| formula | space group | functional | density [g/cm³] | energy above competing phases [meV/atom] | cohesive energy [eV/atom] | states at Fermi level [per eV per atom] |
|---|---|---|---|---|---|---|
| AlNiTi₂ | I4/mmm | r²SCAN | 5.17 | 24 | 4.85 | 0.73 |